DFT results

Formula	Symmetry	System	Method	Resistivity at 300 K [μΩ cm]
ZnAgSr<sub>2</sub>	Amm2	-	r2SCAN	24.5
MoTiGeSi<sub>3</sub>	C2	-	r2SCAN	34.2
NbW2CN2	Cm	-	PBEsol	17.2
AlSnMg<sub>6</sub>	P4/mmm	at the lattice parameters of Mg<sub>6</sub>GaAl	PBEsol	6.6